Computed values

At the PBEsol+DMFT level, ruthenium replacing platinum (Ru<sub>Pt</sub>) in GaNiPtRh [No. 216] (substituted fraction x = 1/8) shows a max. long-lived d moment (PM state) of 0.608 μ_B and a largest instantaneous d-electron local moment of 1.529 μ_B.
At the PET-MAD-S 1.6 (machine-learned potential) level, Ru8Si3Ge9 [P1] shows a Θ<sub>D</sub> (elastic) of 424.4 K.
At the DFT-r2SCAN level, a neutral missing copper atom (V<sub>Cu</sub>) in Cu<sub>2</sub>MgSnTe<sub>4</sub> [No. 111] (32 atoms per supercell) shows a density of electronic states g(E) within roughly 0.4 eV on either side of the Fermi level of 0.399 states/eV per atom.
At the DFT (LDA) level, a (11-20) slab of Al<sub>4</sub>NP<sub>3</sub> [No. 160] (t<sub>film</sub> = 7.4 Å) (remark: doubtful: it includes the strain energy of another functional's geometry) shows a surface energy σ of 0.72 J m⁻².
According to DFT-PBEsol, a (100) slab of AlAu<sub>8</sub> [No. 12] (t<sub>film</sub> = 13.2 Å) has an average nearest-neighbor distance ⟨d<sub>NN</sub>⟩ of 2.763 Å, a vertical distance between the film's topmost and bottommost nuclei of 11.60 Å and a shortest interatomic distance of 2.640 Å.
At the PBEsol0 level, CaO<sub>4</sub>SnSr [No. 63] shows a calculated E<sub>gap</sub> of 5.15 eV.
At the DFT-r2SCAN level, indium replacing cadmium (In<sub>Cd</sub>) in CdCs<sub>2</sub>MgP<sub>2</sub> [No. 115] (substituted fraction x = 1/8) shows a lattice constant a of 4.540 Å, a c of 8.632 Å, an average distance from the dopant site to its 4 nearest neighbors of 2.639 Å and a relative change in volume per atom of 0.220 %.
At the DFT (LDA) level, antimony replacing tin (Sb<sub>Sn</sub>) in Pb<sub>5</sub>Se<sub>7</sub>Sn<sub>2</sub> [No. 2] (substituted fraction x = 1/4) (remark: doubtful: it includes the strain energy of another functional's geometry) shows a substitution energy of 0.95 eV.
At the MS-B86bl level, a (110) slab of Al<sub>2</sub>CuNi<sub>3</sub> [No. 123] (t<sub>film</sub> = 4.1 Å) (remark: doubtful: it includes the strain energy of another functional's geometry) shows a surface energy σ of 1.77 J m⁻².
At the N12-SX level, AlInTe<sub>3</sub> [No. 9] shows a calculated E<sub>gap</sub> of 1.62 eV.
According to DFT-r2SCAN, F substituting for O (site 1 of 4) in MgHfTi2O7 [C2] (1 in 21) has a calculated largest energy gap near the Fermi level of 3.704 eV and a calculated energy gap between occupied and unoccupied states of 0.458 eV.
At the DFT-PBEsol level, a neutral interstitial hydrogen atom (H<sub>i</sub>) in Ge<sub>2</sub>Nb<sub>5</sub>Sb [No. 140] (relative to the pure elements, supercell of 32 atoms) (remark: doubtful: it relaxed to a cell whose proportions differ from the given one's by over 8%) shows an E<sub>form</sub> of -0.64 eV.
At the DFT-r2SCAN level, antimony replacing bismuth (Sb<sub>Bi</sub>) (site 2 of 2) in Bi<sub>2</sub>HfO<sub>6</sub>Sr [No. 146] (substituted fraction x = 1/6) shows a calculated largest energy gap near the Fermi level of 3.261 eV and a calculated energy gap between occupied and unoccupied states of 3.261 eV.
According to DFT-PBEsol, zirconium replacing hafnium (Zr<sub>Hf</sub>) (site 2 of 2) in C<sub>2</sub>GaGeHf<sub>4</sub> [No. 187] (substituted fraction x = 1/16) has a density of electronic states g(E) within roughly 0.4 eV on either side of the Fermi level of 0.316 states/eV per atom.
At the DFT-r2SCAN level, Ag<sub>3</sub>AuIn<sub>8</sub> [No. 89] (remark: doubtful) shows a density of electronic states g(E) within roughly 0.4 eV on either side of the Fermi level of 0.335 states/eV per atom.
At the DFT-r2SCAN level, tantalum replacing niobium (Ta<sub>Nb</sub>) in Nb<sub>3</sub>S<sub>4</sub> [No. 176] (substituted fraction x = 1/12) shows a substitution energy of 0.34 eV.
According to DFT-PBEsol, FeCu2Co2Pt4 [Cm] has a density of electronic states g(E) within roughly 0.4 eV on either side of the Fermi level of 0.929 states/eV per atom, a spin polarization near the Fermi level of -49.53 %, a largest single-site spin moment (m<sub>max</sub>) of 2.861 μ_B and an excess enthalpy over a mechanical mixture of C2/m Fe<sub>3</sub>Co<sub>2</sub>Pt<sub>4</sub> and C2/m Cu<sub>3</sub>Co<sub>2</sub>Pt<sub>4</sub> of 1.141 meV atom⁻¹.
According to DFT-PBEsol, a film with its surfaces parallel to the (001) planes of CuSn<sub>2</sub> (around 12 angstroms thick, outermost tin swapped out for aluminum) has an average nearest-neighbor distance ⟨d<sub>NN</sub>⟩ of 2.624 Å, a vertical distance between the top and bottom atoms of 9.107 Å and a distance from a substituent to the closest unsubstituted atom of the slab of 2.485 Å.
At the r²SCAN+rVV10 level, copper replacing nickel (Cu<sub>Ni</sub>) (site 2 of 3) in Ge<sub>4</sub>Ni<sub>3</sub>Pt [No. 6] (x_Cu = 16.7%) shows a density of electronic states g(E) within roughly 0.4 eV on either side of the Fermi level of 0.316 states/eV per atom.
According to DFT-r2SCAN, a (100) slab of FeTa<sub>6</sub>V [No. 139] (t<sub>film</sub> = 11.2 Å) has an E<sub>vac</sub> − E<sub>F</sub> of 4.74 eV.
According to DFT (LDA), a (110) slab of ordered CoGa<sub>0.75</sub>Al<sub>0.25</sub> [No. 123] (t<sub>film</sub> = 8.0 Å) has a density of electronic states g(E) within roughly 0.2 eV on either side of the Fermi level of 0.794 states/eV per atom.
At the DFT-HSE06 level, a (010) slab of ordered Cd<sub>0.5</sub>Zn<sub>0.5</sub>Te [No. 26] (t<sub>film</sub> = 7.7 Å) shows a surface energy σ of 0.23 J m⁻².
According to DFT-r2SCAN, a neutral missing calcium atom (V<sub>Ca</sub>) (site 1 of 2) in Ca<sub>3</sub>Ga<sub>4</sub>Pt<sub>4</sub> [No. 121] (relative to the pure elements, supercell of 33 atoms) has an E<sub>form</sub> of 2.68 eV.
At the DFT-PBEsol level, rhenium replacing silicon (Re<sub>Si</sub>) in SiTa<sub>2</sub> [No. 140] (substituted fraction x = 1/8) shows a density of electronic states g(E) within roughly 0.4 eV on either side of the Fermi level of 0.658 states/eV per atom.
At the DFT-HSE06 level, Bi substituting for Na in Na [Im-3m] (1 in 32) shows a substitution energy of -1.21 eV.
At the rVV10 level, GeScTe<sub>3</sub> [No. 11] (remark: without LO-TO splitting) shows a highest-frequency Γ mode without LO–TO splitting of 213 cm-1.
At the r²SCAN+SOC level, HfNb<sub>2</sub>Ta<sub>2</sub> [No. 166] shows a density of electronic states g(E) within roughly 0.2 eV on either side of the Fermi level of 1.300 states/eV per atom.
According to DFT-HSE06, boron replacing silicon (B<sub>Si</sub>) (site 1 of 2) in α-O<sub>3</sub>SiSr [No. 15] (substituted fraction x = 1/6) has a calculated largest energy gap near the Fermi level of 3.806 eV, a calculated energy gap between occupied and unoccupied states of 2.554 eV, a M<sub>tot</sub> per cell of 1 μ_B and a largest single-site spin moment (m<sub>max</sub>) of 0.375 μ_B.
According to DFT-PBEsol, a neutral missing hydrogen atom (V<sub>H</sub>) in perovskite CaCsH<sub>3</sub> [No. 221] (relative to the pure elements, supercell of 40 atoms) has an E<sub>form</sub> of 1.27 eV.
According to DFT-HSE06, a (11-20) slab of AgAl<sub>6</sub>NiPt<sub>2</sub> [No. 156] (t<sub>film</sub> = 4.2 Å) (remark: doubtful) has a density of electronic states g(E) within roughly 0.2 eV on either side of the Fermi level of 0.316 states/eV per atom.
According to DFT-HSE06, Bi<sub>3</sub>Pd<sub>2</sub>Sb<sub>3</sub>Zr<sub>4</sub> [No. 42] has a density of electronic states g(E) within roughly 0.4 eV on either side of the Fermi level of 0.436 states/eV per atom.
At the DFT-HSE06 level, a (110) slab of Hf<sub>3</sub>Pd<sub>2</sub>Ru [No. 123] (t<sub>film</sub> = 6.8 Å) shows a calculated E<sub>gap</sub> of 0.00 eV.